compound & method & remark & migration barrier of the pair of substitutional Zr and a vacancy on Rh sites (along [1-10]) [eV] & migration barrier of the pair of substitutional Zr and a vacancy on Rh sites (along [33-2]) [eV] \\
\hline
Zr diffusion along the Σ11 symmetric tilt grain boundary of fcc Rh with boundary plane (113) and tilt axis [1-10] & PBEsol & the same calculation in r2SCAN missed its lab check & 1.75 & 2.57 \\